First-principles data

polar Pca2₁ phase of Hf0.75Zr0.25O2 with 3.12 cat.% Ca and compensating vacancies on 1.56% of O sites, stress-free, one quasi-random Hf23Zr8CaO63 cell / r2SCAN+rVV10 / mean Born effective charge of Ca: 2.54 e / mean Born effective charge of Hf: 5.20 e / mean Born effective charge of Zr: 5.25 e / mean Born effective charge of O: -2.61 e
t-ZrO2:Ca (P42/nmc) with 6.25% Ca on the cation sublattice and 3.12% charge-compensating V_O on the O sublattice, clamped to the polar phase's (001) plane at +2% biaxial strain, in its own lowest orientation, one quasi-random Zr30Ca2O62 cell / r2SCAN+rVV10 (remark: the tetragonal cell is distorted, and is tetragonal only on average) / mean Born effective charge of Ca: 2.49 e / mean Born effective charge of Zr: 5.33 e / mean Born effective charge of O: -2.66 e